DFT results

Calculations on the reaction Ru(C6H6)(chd)* → Ru(cyclo[CCHCHCHCHCH])(chd)* + H* on Ru(0001) precovered with 1.3 C6H6 per nm² (1.59 nm² cell, chd: 1,3-cyclohexadiene) with optB88-vdW//rev-vdW-DF2 (remark: the same calculation in rev-vdW-DF2 missed its lab check on clean surfaces' barriers; the barrier may be too high, as the path starts above the reactants' lowest state; the clean surface's cell may differ in width) yield a coverage-induced shift of the transition-state energy from its clean-surface value, both relative to the gas phase of 0.38 eV. With optB88-vdW//rev-vdW-DF2, we obtain for *MoO2F → *MoO2 + *F on Mo(110) predosed with carbon to 7.1 atoms nm⁻² (A = 1.12 nm²) (remark: the same calculation in rev-vdW-DF2 missed its lab check on clean surfaces' barriers; the layer has a lower arrangement that the search missed; the barrier may be too high, as the path starts above the reactants' lowest state; the surface itself rearranges; the search may have missed a lower arrangement of the layer; may include a further rebuilding of the surface; DFT didn't follow the whole path) a coverage-induced shift of the transition-state energy from its clean-surface value, both relative to the gas phase of -0.53 eV.